Calculated properties

When Co on Sn's site in SrSnO3 [Imma] is calculated with r2SCAN with HSE06 band edges (remark: further charges may be stable; The perfect crystal gains by a distortion that a defect or a carrier set off in another calculation, so it is probably unstable at 0 K, and these numbers are for the undistorted form), the emission FWHM at 300 K for electron capture in charge state +1 is 0.52 eV.

When SrAg2MnV2O8(001) surface [C2/c] (top layer half a plane of SrO2, then V, O, AgO, O, Mn, O, AgO, O, V, SrO2 and V) is calculated with r2SCAN+U, the energy separation of unfilled surface states below the conduction-band bottom is 0.19 eV and the scalar surface stress ½ Tr f (positive if tensile) is 1.6 N/m.

We ran hybrid DFT (HSE06) on a N_O center in rubidium lanthanum tungstate [C2/m] (on the 4i (0.49, 0, 0.65) site) (remark: further charges may be stable) and found that its ε(+/3+) − E_v is 1.39 eV, its E_c − ε(+/3+) is 3.81 eV, its ε(0/+) − E_v is 1.65 eV, its E_c − ε(0/+) is 3.54 eV, its ε(-/0) − E_v is 2.18 eV and its E_c − ε(-/0) is 3.02 eV.

We ran r2SCAN+rVV10 on RbTlZrS3 [P21/m] and found that its cell volume per atom is 26.5 Å³ per atom.

We ran r2SCAN with HSE06 band edges on a Cu_As center in aktashite (Cu6Hg3As4S12) (site multiplicity 9, Wyckoff letter b, coordinates 0.17, 0.12, 0.99) (remark: further charges may be stable) and found that its ε(2-/-) − E_v is 0.97 eV and its E_c − ε(2-/-) is 0.28 eV.

When ordered Hf0.5Zr0.5O2(1-11) surface [P-1] (top layer O, then O and O, from the bulk band edges) is calculated with hybrid DFT (HSE06), the electron affinity χ is 2.48 eV.

We ran r2SCAN with HSE06 band edges on a Si_Ga center in ordered AgGa0.5Al0.5O2 [P-3m1] (chemical potentials set by the host's decomposition products) and found that its formation energy with the Fermi level at midgap is 0.83 eV.

We ran r2SCAN+rVV10 with HSE06 band edges on a V_Tb center in Cs3Tb2DyS6 [C2/m] (remark: further charges may be stable) and found that its ZPL (e⁻ capture at q = -2) is 1.48 eV, its relaxation energy for electron capture in charge state -2 is 0.53 eV, its average phonon energy for electron capture in charge state -2 is 21 meV, its lower bound on the Huang–Rhys factor S for electron capture in charge state -2 is 25.6, its classical electron capture barrier ΔE_b (initial charge -2) is 0.42 eV and its photoluminescence peak energy for radiative recombination of a conduction-band electron with the defect in charge state -2 is 0.95 eV.